Zr2Ta5C7 [C2/m], B substituting for C (site 3 of 4), 1 in 21 / r2SCAN / average DOS within approximately ±0.4 eV of the Fermi level: 0.270 states/eV per atom